Simulation summary

crystal, symmetry, case, theory, result
hcp Cu, P63/mmc, at 9 GPa, PBE, average DOS within approximately ±0.2 eV of the Fermi level 0.320 states/eV per atom; mean Fermi velocity ⟨vF⟩ 10.07 10⁵ m/s
WAg, Pmma, -, rSCAN, average DOS within approximately ±0.2 eV of the Fermi level 0.663 states/eV per atom; mean Fermi velocity ⟨vF⟩ 4.589 10⁵ m/s
tetragonal Al2CoRu, "P4/mmm, tetragonal", -1% uniaxial strain along [110], LDA, average DOS within approximately ±0.2 eV of the Fermi level 0.578 states/eV per atom; mean Fermi velocity ⟨vF⟩ 4.136 10⁵ m/s
hexagonal ordered Si0.5Ge0.5, "P63/mmc, hexagonal", -, r2SCAN, average DOS within approximately ±0.2 eV of the Fermi level 0.337 states/eV per atom; mean Fermi velocity ⟨vF⟩ 11.83 10⁵ m/s; Voigt–Reuss–Hill shear modulus 32.56 GPa; Hill-averaged Young's modulus 86.11 GPa; energy per atom referenced to the P3m1 structure 456.2 meV per atom; polycrystalline Poisson's ratio ν (Hill average) 0.323
NiAgCu2, R3m, +1% uniaxial strain along [0001], PBE, average DOS within approximately ±0.2 eV of the Fermi level 0.576 states/eV per atom; mean Fermi velocity ⟨vF⟩ 5.149 10⁵ m/s; strain-induced change in total energy 0.669 meV per atom; uniaxial stress σ (positive in tension) 1.682 GPa
hexagonal CoRh, "P-6m2, hexagonal", -, SCAN, average DOS within approximately ±0.2 eV of the Fermi level 0.771 states/eV per atom; mean Fermi velocity ⟨vF⟩ 4.607 10⁵ m/s; spin polarisation in the vicinity of the Fermi level -47.57 %; maximum spin magnetic moment on a single atom 2.113 Bohr magnetons
InBAsSb, Pmm2, -, LDA, average DOS within approximately ±0.2 eV of the Fermi level 0.475 states/eV per atom; mean Fermi velocity ⟨vF⟩ 6.675 10⁵ m/s
trigonal Al2B2N3P, "P3m1, trigonal", -, r2SCAN+rVV10, average DOS within approximately ±0.2 eV of the Fermi level 0.211 states/eV per atom
trigonal Ni2Ir3Ag, "P3m1, trigonal", on the lattice of RuIr3Ni2, PBE, average DOS within approximately ±0.2 eV of the Fermi level 1.251 states/eV per atom; spin polarisation in the vicinity of the Fermi level 4.46 %; maximum spin magnetic moment on a single atom 0.509 Bohr magnetons
orthorhombic GeSiCSn, "Pmn21, orthorhombic", -1.5% uniaxial strain along [100], PBEsol, average DOS within approximately ±0.2 eV of the Fermi level 0.291 states/eV per atom; uniaxial stress σ (positive in tension) -3.304 GPa
AgCuSn2, P3m1, on the lattice of AgCuAl2, PBE+D3, average DOS within approximately ±0.2 eV of the Fermi level 0.352 states/eV per atom; mean Fermi velocity ⟨vF⟩ 9.856 10⁵ m/s
rock-salt BiSe, -, -, r2SCAN+D4, average DOS within approximately ±0.2 eV of the Fermi level 0.732 states/eV per atom